HSE run on Ga-on-Si substitution near the Si3N4/polar Al0.25Ga0.75N interfaces, 4.0 Å into the amorphous Si3N4 from interface 1, the metal face, (0001), of Al0.25Ga0.75N against Si3N4, at a site bonded to 4 N (remark: one site in one model; a metastable level; its rebonding leaves an atom further out short of a bond; involves a charge at which the stack's own anions bond to each other; this method missed its lab check) finished: Fermi level position above the Al0.25Ga0.75N VBM where the stable charge state changes between +1 and 0 = 1.00 eV, EC − Et (+1/0, Al0.25Ga0.75N) = 2.73 eV, defect level (+1/0) above EV of a-Si3N4 = 0.42 eV, EC − Et (+1/0, a-Si3N4) = 4.02 eV